When Cl2 adsorbed on bare monoclinic HfO2(001) (coverage 0.95 per nm², intact) is calculated with rev-vdW-DF2//r2SCAN+rVV10 (remark: not checked against measurements; partly dissociated, with a bond stretched by over 18%; the surface is metastable, as it has a lower form; at best metastable, as a reacted form is lower in r2SCAN+rVV10; a bond of the surface opens), the adsorption energy E_ads (negative = exothermic) is -0.84 eV.

We ran r2SCAN on the C-vacancy pair (C_Si–v_O) in quartz (silicon(IV) oxide) (No. 154) (spin magnetic moments of 0 and 1 μB in charge states 0 and -1, respectively, metastable in charge state -1) and found that its mass-weighted displacement ΔQ between charge states 0 and -1 is 8.53 amu^½ Å and its peak atomic displacement for the 0/-1 charge-state pair is 0.97 angstrom.